- Hf3Zr3Nb2N8 [C2/m], neutral Nb vacancy, 48-atom cell: HSE06 hybrid DFT average DOS within approximately ±0.4 eV of the Fermi level 0.225 states/eV per atom
- Cu7Zn [Fm-3m], Cu_{Zn}⁰, 32-atom simulation cell: HSE03 average DOS within approximately ±0.4 eV of the Fermi level 0.231 states/eV per atom
- SnGe8C [Cm], In_{Ge} (site 4 of 8), 1 in every 24 substituted: r2SCAN meta-GGA average DOS within approximately ±0.4 eV of the Fermi level 0.130 states/eV per atom
- HfPtGe [P31m], Co_{Pt}, 1 in every 9 substituted: HSE06 hybrid DFT (remark: doubtful: the cells may differ in a second way, such as a distortion that only some of them made, so their differences needn't come from the stated change) average DOS within approximately ±0.4 eV of the Fermi level 0.281 states/eV per atom
- cubic niobium carbide, Mg_{Nb}, 1 in every 16 substituted: BEEF-vdW average DOS within approximately ±0.4 eV of the Fermi level 0.367 states/eV per atom
- SnGeSe3 [P-31m]: HSE06 hybrid DFT average DOS within approximately ±0.4 eV of the Fermi level 0.289 states/eV per atom
- HfTi2N3 [P-1]: r2SCAN meta-GGA average DOS within approximately ±0.4 eV of the Fermi level 0.406 states/eV per atom
- lanthanum monogermanide (LaGe) [Pnma], Ga_{Ge}, x_Ga = 6.25%: PBEsol+D3(BJ) average DOS within approximately ±0.4 eV of the Fermi level 0.815 states/eV per atom
- Hf3Cu4Si2 [P-62m]: DFT-LDA average DOS within approximately ±0.4 eV of the Fermi level 0.344 states/eV per atom
- NbVC [P3m1], neutral C vacancy (next to 6 V), 36-atom cell: HSE06 hybrid DFT average DOS within approximately ±0.4 eV of the Fermi level 0.443 states/eV per atom
- Pd2SnSe3 [P-3], neutral Ne interstitial, 36-atom cell: r2SCAN meta-GGA average DOS within approximately ±0.4 eV of the Fermi level 0.472 states/eV per atom
- Sc3HfAl8 [R3m], Mg substituting for Sc (next to 12 Al, 1 Hf and 3 Sc), 1 in 12: v2-sregTM average DOS within approximately ±0.4 eV of the Fermi level 0.492 states/eV per atom
- Zr5Ga3O [P6_3/mcm], Sn_{Zr} (17-fold site), 1 in every 20 substituted: r2SCAN meta-GGA average DOS within approximately ±0.4 eV of the Fermi level 0.540 states/eV per atom
- orthorhombic SrCuO2, W_{Cu}, x_W = 25%: r2SCAN meta-GGA average DOS within approximately ±0.4 eV of the Fermi level 0.189 states/eV per atom
- CaLa3Y4C16 [I4mm]: r2SCAN meta-GGA average DOS within approximately ±0.4 eV of the Fermi level 0.249 states/eV per atom, mixing enthalpy with respect to P4/nmm LaYC4 and P4/nmm CaYC4 2.431 meV/atom
- TaNbW2C3 [R3m], B_{C} (site 3 of 3), 1 in every 12 substituted: SOGGA average DOS within approximately ±0.4 eV of the Fermi level 0.426 states/eV per atom
- TaRuSi [P21/m]: vdW-DF2 average DOS within approximately ±0.4 eV of the Fermi level 0.634 states/eV per atom
- Pd2AuSe3 [P-3m1], Sb_{Au}, 1 in every 6 substituted: DFT-LDA average DOS within approximately ±0.4 eV of the Fermi level 0.295 states/eV per atom
- YNiCu [Pmma], V_{Ni}⁰, 24-atom simulation cell: DFT-LDA average DOS within approximately ±0.4 eV of the Fermi level 0.650 states/eV per atom
- Ni4CuIn [F-43m], Ag_{Ni}, 1 in every 16 substituted: HSEsol (remark: not the ground state; doubtful) average DOS within approximately ±0.4 eV of the Fermi level 0.600 states/eV per atom
- Rh2ZnIn5 [P4_2/m]: HSE03 average DOS within approximately ±0.4 eV of the Fermi level 0.284 states/eV per atom
- W3CrB4 [P1], C_{B} (site 4 of 4), 1 in every 16 substituted: HSEsol+SOC average DOS within approximately ±0.4 eV of the Fermi level 0.306 states/eV per atom
- Mg5Pt2 [P-1], neutral Mg vacancy (next to 8 Mg and 4 Pt), 28-atom cell: r2SCAN meta-GGA average DOS within approximately ±0.4 eV of the Fermi level 0.341 states/eV per atom
- CaRuPb2O6 [P2_1/c]: N12 average DOS within approximately ±0.4 eV of the Fermi level 0.391 states/eV per atom, spin polarisation of the electronic states near the Fermi level 13.04 %, largest atomic spin magnetic moment 1.066 Bohr magnetons